First-principles data

amorphous In-Ga mixed oxide with a molar In-to-Ga ratio of 1:5, Ga atom (neighbours O at 1.80, 1.85 and 1.86 Å; H at 1.68 Å; nearest metal Ga at 3.08 Å; 1.68 Å from the defect) at an O vacancy holding two H (charge 0; as two H on metals; the missing O was bonded to 3 Ga; nearest metals Ga at 1.9 Å, Ga at 2.0 Å, Ga at 2.1 Å, Ga at 3.7 Å and Ga at 3.9 Å) | HSE06 ΔSCF on r²SCAN geometries (remark: not checked against measurements; a learned potential made the glass) | Ga 2p chemical shift in binding energy, referenced to the average of all Ga sites in the defect-free film 0.29 eV